Formula	Symmetry	Case	Method	Remark	Result
ScAl7N8	Cm	Mo in an interstitial position, atomically ordered alloy	DD-RSH-CAM	a lower state may be missing; less sure for a partly filled d or f shell; a charge may not be stable; this method missed its lab check	transition level ε(0/-3) measured from the VBM 5.80 eV; transition level ε(0/-3) measured down from the CBM 0.20 eV
Ni2Al3	P-3m1	vacancy-mediated migration of Ca, occupying the Al lattice site, associated with a missing Al atom	r2SCAN	this method missed its lab check	Ea for diffusion at constant cv 0.57 eV